First-principles data

[r²SCAN+rVV10] TiO2(101) (anatase, clean surface), C atom (in C4F6; bonded to 2 F and 2 C; one of 2 alike) of reacted hexafluorobutadiene (rearranged), surface coverage 0.86 nm⁻² (remark: other products may be lower): shortest C–F bond length = 1.34 Å, max. C-F bond distance = 1.35 Å, smallest bond length d(C–C) = 1.50 Å, longest C–C bond length = 1.57 Å, height above the topmost non-hydrogen atom of the adsorbate-free surface = 3.2 Å